{"formula": "α-cristobalite SiO2(101) with 4.9 single silanols per nm²", "case": "reaction O-Ga(NMe2)2* + H → O-Ga(NMe2)(NMeCH2)* + H2 (hydrogen abstraction by a radical; following O-H* + Ga(NMe2)3 → O-Ga(NMe2)2* + HNMe2; the grafted Ga is bonded to one O and one OH of the surface), 1.63 nm² cell", "xc": "RPBE//r2SCAN+rVV10", "remark": "not checked against measurements", "E_ads of the unreacted molecule (negative = bound) [eV]": 0.05, "energy of reaction between isolated reactants and isolated products [eV]": -0.70, "energy of reaction from isolated reactants to isolated products, at the best site identified [eV]": -0.84, "reaction energy to the adsorbed product state, referenced to the separated reactants, before desorption [eV]": -0.62}